DFT results

With r2SCAN+rVV10, we obtain for the (10-14) surface of Ag3BO3 [R-3c, rhombohedral] (remark: perhaps lowered by a distortion) a surface formation energy of 0.72 J/m2.
With r2SCAN+rVV10, we obtain for La3ZnO [Cmcm, orthorhombic] an atomic volume of 24.7 Å^3/atom.
Calculations on Ba8HfTi7O24 [I4mm, tetragonal] with r2SCANh, of the electrons alone, at long wavelengths yield a birefringence magnitude of 0.094 and a refractive index of 2.241.
With Boltzmann equation in r2SCAN, with Se's mass set to 32.1, we obtain for Zn5Te4Se [R3m, rhombohedral] (temperature: 300, mass of: Se, mass: 32.1) a r2SCAN Boltzmann-transport lattice thermal conductivity κ_lat at 300 K, averaged over x, y and z, with the mass of one element artificially changed of 10.76 W m⁻¹ K⁻¹, a phonon thermal conductivity κph in the highest-κ direction at 300 K, from the Boltzmann equation with r2SCAN and a modified mass for one element of 11.57 W m⁻¹ K⁻¹, a smallest principal component of the lattice thermal conductivity tensor at 300 K from the Boltzmann transport equation with r²SCAN and a modified mass for one element of 9.14 W m⁻¹ K⁻¹, a ratio of maximum to minimum directional lattice thermal conductivity at 300 K from the Boltzmann transport equation with r2SCAN and an altered atomic mass for one element of 1.27, a r2SCAN BTE isotope-pure κph at T = 300 K, averaged over directions, with one element assigned a different mass of 11.07 W m⁻¹ K⁻¹ and a mean relative phonon linewidth at 300 K (BTE, r2SCAN, one element's mass changed) of 1.50 %.
With r2SCAN, we obtain for MgZnTeSe [P3m1] a compression modulus of 49 GPa.
With r2SCAN, we obtain for the (30-31) surface of Zr3In [P63/mmc] a vacuum work function of 3.91 eV.
With r2SCAN+rVV10, we obtain for I-Cu2WSe4 a formation energy per atom of -0.37 eV atom⁻¹.
With r2SCAN+rVV10, we obtain for Bi2O2S [I4/mmm, tetragonal] a net spin moment of 0.00 Bohr magnetons per atom.
With Boltzmann equation in the hybrid HSE06, we obtain for Sr2OTe [P4/nmm, tetragonal] (temperature: 300) a mean phonon thermal conductivity at 300 K from Boltzmann transport with the HSE06 hybrid functional of 3.53 W m⁻¹ K⁻¹, a lattice thermal conductivity along the least conductive direction at 300 K (BTE, HSE06) of 2.72 W m⁻¹ K⁻¹, a ratio of κL along the most conductive direction to that along the least conductive at 300 K (Boltzmann transport, HSE06) of 1.44, a mean frequency-normalised phonon linewidth at 300 K from HSE06 Boltzmann transport of 2.31 % and an off-diagonal share of the lattice thermal conductivity at 300 K in an HSE06 BTE calculation of 4.45 %.
With HSE06 with spin-orbit coupling where it matters, averaged at 300 K, over all directions, we obtain for glaserite-type Rb3NaRu2O8 (remark: without spin-orbit coupling) a ⟨mh*⟩ (HSE06) of 21.66 m_0.
With r2SCAN, we obtain for CsTlCaO3 [C2/c, monoclinic] a formation energy per atom of -1.78 eV atom⁻¹.
Calculations on LiLa3Ir8 [R3m, rhombohedral] with r2SCAN (remark: the magnetic order is undecided) yield a largest local moment of 0.11 Bohr magnetons, a saturation magnetization of 0.03 T, an absolute spin polarisation at the Fermi level of 21 % and an energy of the lowest non-ferromagnetic order relative to the ferromagnetic state of 1 meV per magnetic atom.